First-principles data

reaction Rh(Me-amd)(CO)2* → Rh(Me-amd)(CO)* + CO* on Rh(111) precovered with 15.9 Zn per nm², 1.57 nm² cell, Me-amd: N,N'-dimethylacetamidinate / harmonic transition-state theory on RPBE//rev-vdW-DF2 (remark: the barrier may be too high, as the path starts above the reactants' lowest state; may be too fast, as any rise to the separated fragments isn't counted; the reactant is unbound in this method, so this means little) / log₁₀ of the forward rate constant k_f (s⁻¹) at 200 °C: 3.2 / log₁₀ of the forward rate constant k_f (s⁻¹) at 300 °C: 5.0 / log₁₀ of the forward rate constant k_f (s⁻¹) at 400 °C: 6.2
reaction Ir(EtCp)(cod)* + O* → Ir(cyclo[CCH2CH2CHCHCH2CH2CH])(EtCp)* + OH* on Ir(111) precovered with 5.0 O per nm², 1.61 nm² cell, cod: 1,5-cyclooctadiene / harmonic transition-state theory on RPBE//rev-vdW-DF2 (remark: a lower path, on which other bonds change too, may exist; only an estimate, as no saddle converged; may be too fast, as any rise to the separated fragments isn't counted) / log10 of the forward rate constant in s⁻¹ at 200 °C, per site at unit coverages: -4.1 / log10 of the forward rate constant in s⁻¹ at 300 °C, per site at unit coverages: -1.2 / log10 of the forward rate constant in s⁻¹ at 400 °C, per site at unit coverages: 0.9
reaction Ru(EtCp)* + O* → Ru* + cyclo[C(CH2CH3)(O)CHCHCHCH]* on Ru(10-15) / harmonic transition-state theory on r2SCAN+rVV10//rev-vdW-DF2 (remark: the same calculation in rev-vdW-DF2 missed its lab check on barriers; an adsorbate's ring lies on the surface, and has nearly left its metal; the saddle is only one stage's, and another may be higher; the barrier may be far too high, as the path may not begin at the reactant's lowest pose; DFT didn't follow the whole path) / log10 of the forward rate constant in s⁻¹ at 200 °C, per site at unit coverages: -18.1 / log10 of the forward rate constant in s⁻¹ at 300 °C, per site at unit coverages: -12.7 / log10 of the forward rate constant in s⁻¹ at 400 °C, per site at unit coverages: -8.9
CH₃CH(CH₃)OH* → CH₃CH(CH₂)OH* + H* on Mo(110) precovered with 1.8 CH₂CHCHCH₂/nm², 1.12 nm² of surface per periodic cell / harmonic transition-state theory on optB88-vdW//rev-vdW-DF2 (remark: the same calculation in rev-vdW-DF2 missed its lab check on clean surfaces' barriers; the layer has a lower arrangement that the search missed; may be too fast, as any rise to the separated fragments isn't counted) / log₁₀ of the forward rate constant k_f (s⁻¹) at 200 °C: 6.4 / log₁₀ of the forward rate constant k_f (s⁻¹) at 300 °C: 7.4 / log₁₀ of the forward rate constant k_f (s⁻¹) at 400 °C: 8.1